Simulation summary

Compound, Space group, Case, Method, Remark, Result, measured
Fe6AlPN2, I-42m, -, PBE, -, average DOS within approximately ±0.2 eV of the Fermi level 0.648 states/eV per atom; spin polarization near the Fermi level 12.38 %; highest spin moment of any atom 1.711 Bohr magnetons, -
Pb2Ge3Si3, "Cm, monoclinic", -, PW91, doubtful, average DOS within approximately ±0.2 eV of the Fermi level 0.090 states/eV per atom, -
Sn4CuAs3, "P-6m2, hexagonal", lattice fixed to that of CuCd4As3, PBE+D3(BJ), -, average DOS within approximately ±0.2 eV of the Fermi level 0.495 states/eV per atom, -
CuSbCl2I2, "P3m1, trigonal", P = 2 GPa, r2SCAN+D4, -, average DOS within approximately ±0.2 eV of the Fermi level 0.588 states/eV per atom, -
K2IrF6, P-3m1, -, PBEsol, -, average DOS within approximately ±0.2 eV of the Fermi level 0.807 states/eV per atom; spin polarization near the Fermi level -97.83 %; highest spin moment of any atom 0.475 Bohr magnetons, -
Y2C2IBr, -, "atomically thin sheet, uniaxial strain of +3% in the sheet plane, transverse to the shortest primitive vector, no Poisson relaxation", PBE, "doubtful: the k-mesh, or the interpolation on it, may be too coarse", average DOS within approximately ±0.2 eV of the Fermi level 0.332 states/eV per atom, -
AgSi2, "I4/mcm, tetragonal", -, optB86b-vdW, -, average DOS within approximately ±0.2 eV of the Fermi level 0.417 states/eV per atom, -
Al2Zn2Na, "I4/mmm, tetragonal", applied [001]–[110] shear of +3.6%, PBE, -, average DOS within approximately ±0.2 eV of the Fermi level 0.365 states/eV per atom, -
NbSnSr2O6, "P4/mmm, tetragonal", -, PBE+U, -, average DOS within approximately ±0.2 eV of the Fermi level 0.302 states/eV per atom, -
HgCaCl3, "R3c, rhombohedral", -, PBEsol, -, average DOS within approximately ±0.2 eV of the Fermi level 0.524 states/eV per atom, -
In6SSe2Te6, -, "atomically thin sheet, lattice fixed to that of Sb6SSe2Te6", r2SCAN, -, average DOS within approximately ±0.2 eV of the Fermi level 0.237 states/eV per atom, -
Ag2AuZn, "Pmm2, orthorhombic", -, LDA, -, average DOS within approximately ±0.2 eV of the Fermi level 0.276 states/eV per atom, -
VPtGeSi, "Pm, monoclinic", +1.5% equibiaxial strain in (001), PBEsol, -, average DOS within approximately ±0.2 eV of the Fermi level 0.643 states/eV per atom; E(ε) − E(0) 4.798 meV atom⁻¹; average of the two in-plane principal stresses (tension taken as positive) 3.508 GPa, -
L12 Ni3Fe, Pm-3m, -, r2SCAN+rVV10, -, average DOS within approximately ±0.2 eV of the Fermi level 0.597 states/eV per atom; mean Fermi speed 3.827 10⁵ m/s; spin polarization near the Fermi level -57.82 %; highest spin moment of any atom 3.192 Bohr magnetons, "ordered moment = 2.97 μB (Cu3Au type (L1_2), for Fe, 298 K, neutron diffraction and magnetization)"
SnGe6Si, "R3m, rhombohedral", +1% equibiaxial strain in (11-20), PBEsol, -, average DOS within approximately ±0.2 eV of the Fermi level 0.036 states/eV per atom; E(ε) − E(0) 1.953 meV atom⁻¹; average of the two in-plane principal stresses (tension taken as positive) 1.388 GPa, -
TaSe4, "P4/mcc, tetragonal", -, SCAN, -, average DOS within approximately ±0.2 eV of the Fermi level 0.228 states/eV per atom, -
RuHfSi, "F-43m, cubic", lattice fixed to that of VRuSi, WC, -, average DOS within approximately ±0.2 eV of the Fermi level 1.186 states/eV per atom; mean Fermi speed 3.281 10⁵ m/s, -
Ti4HfN5, "Immm, orthorhombic", P = 4 GPa, RPBE, -, average DOS within approximately ±0.2 eV of the Fermi level 0.406 states/eV per atom, -
RuCo4Ni2, Cm, -1.6% biaxial strain in the (010) plane, PBEsol, -, average DOS within approximately ±0.2 eV of the Fermi level 1.346 states/eV per atom; spin polarization near the Fermi level -25.17 %; highest spin moment of any atom 1.499 Bohr magnetons; average of the two in-plane principal stresses (tension taken as positive) -7.268 GPa, -
AgW3Ta, "Cm, monoclinic", -, PBEsol, "doubtful: the average over energy may be far from the value at the Fermi level itself, and can even change the other way", average DOS within approximately ±0.2 eV of the Fermi level 0.633 states/eV per atom, -
Ga4N3Sb, "P3m1, trigonal", -, r2SCAN+rVV10, -, average DOS within approximately ±0.2 eV of the Fermi level 0.122 states/eV per atom, -
LiRhIn2, Fm-3m, -, r2SCAN, -, average DOS within approximately ±0.2 eV of the Fermi level 0.353 states/eV per atom; mean Fermi speed 9.477 10⁵ m/s, -
ZrVSi, P4/nmm, +1.5% shear strain between [001] and [100], PBE, -, average DOS within approximately ±0.2 eV of the Fermi level 0.499 states/eV per atom; E(ε) − E(0) 1.197 meV atom⁻¹; shear stress component 1.551 GPa, -
MgMnSc2, Pmm2, at 8 GPa, PBEsol, -, average DOS within approximately ±0.2 eV of the Fermi level 1.058 states/eV per atom; spin polarization near the Fermi level -30.16 %; highest spin moment of any atom 2.464 Bohr magnetons, -